one-layer CuSbP₂Se₆ sheet adopting the CuInP₂S₆ structure, dipole-up state, relaxation started from a polar geometry by r²SCAN+rVV10 (remark: another form is lower than the polar one) → lattice constant a 6.517 Å
4H-carborundum, boron–chlorine complex (BC–ClC), 4H polytype, charge -1, spin 1/2, on the hexagonal site of C and the quasi-cubic site of C, about C1 symmetry, nucleus: Si with 4 C at 1.88 to 1.90 Å and 1 Si at 2.65 Å, 2.65 Å from the atom with the most spin by HSE06 (remark: rough, as it's sensitive to the k-mesh; the isotropic part lacks core polarization) → isotropic part of the ²⁹Si hyperfine tensor -27.9 MHz, silicon-29 dipolar hyperfine coupling constant (A∥ − A_iso)/2 -1.19 MHz
clean monoclinic HfO₂(001) surface, O atom (bonded to 2 O) of intact adsorbed O3, surface coverage 0.95 nm⁻² by PBEsol ΔSCF on r²SCAN+rVV10 geometries (remark: not checked against measurements; the surface is metastable, as it has a lower form; at best metastable, as a reacted form is lower; a bond of the surface opens; less sure, as electrons probably drifted into a level that the hole pulls down) → O 1s binding energy shift referenced to O bonded to 2 O in the free O₃ molecule -6.71 eV
gaseous TiCl3(OH), name: trichloro(hydroxo)titanium by G0W0@ωB97X-D3(BJ)//ωB97X-D3(BJ) (remark: not checked against measurements) → binding energy of occupied level 1, counted from the highest, with levels of like energy grouped 11.7 eV, binding energy of occupied level 2, counted from the highest, with levels of like energy grouped 11.9 eV, binding energy of occupied level 3, counted from the highest, with levels of like energy grouped 12.7 eV, binding energy of occupied level 4, counted from the highest, with levels of like energy grouped 12.8 eV, binding energy of occupied level 5, counted from the highest, with levels of like energy grouped 13.2 eV, binding energy of occupied level 6, counted from the highest, with levels of like energy grouped 13.7 eV